Computed values

[hybrid DFT (HSE06)] GaCo2Ir [F-43m, cubic], (110) facet, film thickness 8.2 Å: net moment = 1.07 μB per atom
[PET-OMAD-S (machine-learned potential)] Pd2ZrSi2 [Cmc21, orthorhombic], (010) facet, film thickness 16.8 Å: surface energy = 1.93 J/m²
[DFT-PBEsol] In5Ag12Au2 [C2/m, monoclinic], (100) facet, film thickness 13.1 Å: mean distance to the nearest neighbour = 2.801 Å, distance between the film's outermost nuclei = 12.81 Å, shortest distance between two atoms = 2.691 Å
[HISS+SOC] yttrium disulfide [C2/m, monoclinic], (010) facet, film thickness 6.4 Å (remark: doubtful: it includes the strain energy of another functional's geometry): surface energy = 0.80 J/m²